Calculations on V3CS3 in P21/m with HSE06 yield a computed minimum vertical gap between the valence and conduction bands of 0.23 eV.